Calculated properties

crystal & symmetry & system & functional & result \\
\hline
CuAgGa2Se4 & I-4, No. 82 & - & r2SCAN & a-axis lattice constant 5.785 Å; lattice parameter c 11.15 Å; density 5.578 g/cm^3; mean nearest-neighbour (NN) spacing 2.451 Å \\
HfSeTe & P3m1, No. 156 & at 2 GPa & PBE+D3(BJ) & a-axis lattice constant 3.742 Å; lattice parameter c 6.213 Å; density 8.485 g/cm^3; mean nearest-neighbour (NN) spacing 2.719 Å; average distance from the Hf site to its 6 nearest neighbors 2.755 Å \\